InPd2SnBi (No. 12); DFT-HSE06; cell volume per atom: 22.5 A^3/atom